Simulation summary

Compound & Symmetry & System & Functional & Calculated bandgap [eV] & observed \\
\hline
Rb$_2$AgRhCl$_6$ & - & film with its surfaces parallel to the (10-10) planes, thickness ≈ 12 Å, indices referred to the ordered cell, Cs substituted for the outermost Rb & HSE06 & 2.98 & - \\
HfSi$_6$C$_7$ & Imm2 & - & LDA & 0.83 & - \\
UO2F2 & - & sheet & HISS & 6.73 & - \\
Ir$_3$Sn$_4$(10-11) surface & R-3m & slab thickness = 7.1 Å & HISS & 0.00 & - \\
Hf$_2$SiAsTe$_2$ & P-4m2 & free-standing 2D crystal, layer count 2 & rVV10 & 0.00 & - \\
InSnBi(11-20) surface & P3m1 & slab thickness = 6.8 Å & r²SCAN & 0.00 & - \\
TaPt & P4/mmm & - & WC & 0.00 & TaPt (phase not stated): band gap 0 eV (a metal, no gap) \\
Ba$_3$Ca$_3$As$_4$P$_2$ & R32 & - & GW (G0W0 from HSE06) & 1.00 & - \\